DFT results

Calculations on BaLu2PtO5 (P4/mbm) (temperature: 300) with Boltzmann equation in PET-MAD, on a structure that the potential relaxed and DFT didn't yield a fractional contribution of the wave-like channel to κ<sub>ph</sub> at room temperature from the BTE using a machine-learning potential (MLP) of 20.00 %, a MLIP-BTE ratio of four-phonon to total scattering for heat-conducting modes at room temperature of 10.0 %, a phonon mean free path at which the normalized cumulative κ<sub>L</sub> reaches 0.5 (BTE with an MLFF, T = 300 K) of 5.0 nm, a κ<sub>L</sub> along a at room temperature (MLIP, BTE) of 2.17 W/m·K, a phononic thermal conductivity κ<sub>ph</sub> parallel to the crystallographic b axis at room temperature from the BTE with a machine learning potential (MLP) of 2.17 W/m·K and a lattice thermal conductivity along [001] at room temperature obtained by solving the BTE with MLIP force constants of 3.26 W/m·K.
Calculations on PtS (P6222) (temperature: 300) with Boltzmann equation in PET-MAD, on a structure that the potential relaxed and DFT didn't yield a fractional contribution of the wave-like channel to κ<sub>ph</sub> at room temperature from the BTE using a machine-learning potential (MLP) of 0.46 %, a MLIP-BTE ratio of four-phonon to total scattering for heat-conducting modes at room temperature of 13.4 %, a phonon mean free path at which the normalized cumulative κ<sub>L</sub> reaches 0.5 (BTE with an MLFF, T = 300 K) of 95.0 nm, a κ<sub>L</sub> along a at room temperature (MLIP, BTE) of 32.26 W/m·K, a phononic thermal conductivity κ<sub>ph</sub> parallel to the crystallographic b axis at room temperature from the BTE with a machine learning potential (MLP) of 32.26 W/m·K and a lattice thermal conductivity along [001] at room temperature obtained by solving the BTE with MLIP force constants of 28.62 W/m·K.
Calculations on Li3 Nb4 Rh1 Ru3 Sn4 (#215) (temperature: 300) with Boltzmann equation in PET-MAD, on a structure that the potential relaxed and DFT didn't yield a fractional contribution of the wave-like channel to κ<sub>ph</sub> at room temperature from the BTE using a machine-learning potential (MLP) of 4.16 %, a MLIP-BTE ratio of four-phonon to total scattering for heat-conducting modes at room temperature of 3.5 %, a phonon mean free path at which the normalized cumulative κ<sub>L</sub> reaches 0.5 (BTE with an MLFF, T = 300 K) of 38.0 nm, a κ<sub>L</sub> along a at room temperature (MLIP, BTE) of 5.76 W/m·K, a phononic thermal conductivity κ<sub>ph</sub> parallel to the crystallographic b axis at room temperature from the BTE with a machine learning potential (MLP) of 5.76 W/m·K and a lattice thermal conductivity along [001] at room temperature obtained by solving the BTE with MLIP force constants of 5.76 W/m·K.
Calculations on O5 Ti1 Y2 (#62) (temperature: 300) with Boltzmann equation in PET-MAD, on a structure that the potential relaxed and DFT didn't yield a fractional contribution of the wave-like channel to κ<sub>ph</sub> at room temperature from the BTE using a machine-learning potential (MLP) of 8.00 %, a MLIP-BTE ratio of four-phonon to total scattering for heat-conducting modes at room temperature of 4.0 %, a phonon mean free path at which the normalized cumulative κ<sub>L</sub> reaches 0.5 (BTE with an MLFF, T = 300 K) of 41.8 nm, a κ<sub>L</sub> along a at room temperature (MLIP, BTE) of 4.19 W/m·K, a phononic thermal conductivity κ<sub>ph</sub> parallel to the crystallographic b axis at room temperature from the BTE with a machine learning potential (MLP) of 9.92 W/m·K and a lattice thermal conductivity along [001] at room temperature obtained by solving the BTE with MLIP force constants of 6.13 W/m·K.
With Boltzmann equation in PET-MAD, on a structure that the potential relaxed and DFT didn't, we obtain for Al2 Li1 O6 Ta1 (#146) (temperature: 300, grain: 20) a fractional contribution of the wave-like channel to κ<sub>ph</sub> at room temperature from the BTE using a machine-learning potential (MLP) of 7.19 %, a MLIP-BTE ratio of four-phonon to total scattering for heat-conducting modes at room temperature of 3.3 %, a phonon mean free path at which the normalized cumulative κ<sub>L</sub> reaches 0.5 (BTE with an MLFF, T = 300 K) of 27.6 nm, a κ<sub>L</sub> along a at room temperature (MLIP, BTE) of 6.95 W/m·K, a phononic thermal conductivity κ<sub>ph</sub> parallel to the crystallographic b axis at room temperature from the BTE with a machine learning potential (MLP) of 6.95 W/m·K and a lattice thermal conductivity along [001] at room temperature obtained by solving the BTE with MLIP force constants of 6.40 W/m·K.
With Boltzmann equation in PET-MAD, on a structure that the potential relaxed and DFT didn't, we obtain for Cu1 Li2 Sb1 (#216) (temperature: 300) a fractional contribution of the wave-like channel to κ<sub>ph</sub> at room temperature from the BTE using a machine-learning potential (MLP) of 4.95 %, a MLIP-BTE ratio of four-phonon to total scattering for heat-conducting modes at room temperature of 26.9 %, a phonon mean free path at which the normalized cumulative κ<sub>L</sub> reaches 0.5 (BTE with an MLFF, T = 300 K) of 14.9 nm, a κ<sub>L</sub> along a at room temperature (MLIP, BTE) of 4.41 W/m·K, a phononic thermal conductivity κ<sub>ph</sub> parallel to the crystallographic b axis at room temperature from the BTE with a machine learning potential (MLP) of 4.41 W/m·K and a lattice thermal conductivity along [001] at room temperature obtained by solving the BTE with MLIP force constants of 4.41 W/m·K.
Calculations on Ba1 Cu6 O4 (#60) (temperature: 300) with Boltzmann equation in PET-MAD, on a structure that the potential relaxed and DFT didn't yield a fractional contribution of the wave-like channel to κ<sub>ph</sub> at room temperature from the BTE using a machine-learning potential (MLP) of 34.48 %, a MLIP-BTE ratio of four-phonon to total scattering for heat-conducting modes at room temperature of 13.6 %, a phonon mean free path at which the normalized cumulative κ<sub>L</sub> reaches 0.5 (BTE with an MLFF, T = 300 K) of 6.7 nm, a κ<sub>L</sub> along a at room temperature (MLIP, BTE) of 0.91 W/m·K, a phononic thermal conductivity κ<sub>ph</sub> parallel to the crystallographic b axis at room temperature from the BTE with a machine learning potential (MLP) of 0.91 W/m·K and a lattice thermal conductivity along [001] at room temperature obtained by solving the BTE with MLIP force constants of 1.23 W/m·K.
With Boltzmann equation in PET-MAD, on a structure that the potential relaxed and DFT didn't, we obtain for ordered Mg<sub>1.5</sub>CdZn<sub>0.5</sub>As<sub>2</sub> (#61) (temperature: 300) a fractional contribution of the wave-like channel to κ<sub>ph</sub> at room temperature from the BTE using a machine-learning potential (MLP) of 34.96 %, a MLIP-BTE ratio of four-phonon to total scattering for heat-conducting modes at room temperature of 9.3 %, a phonon mean free path at which the normalized cumulative κ<sub>L</sub> reaches 0.5 (BTE with an MLFF, T = 300 K) of 41.5 nm, a κ<sub>L</sub> along a at room temperature (MLIP, BTE) of 0.74 W/m·K, a phononic thermal conductivity κ<sub>ph</sub> parallel to the crystallographic b axis at room temperature from the BTE with a machine learning potential (MLP) of 0.78 W/m·K and a lattice thermal conductivity along [001] at room temperature obtained by solving the BTE with MLIP force constants of 0.84 W/m·K.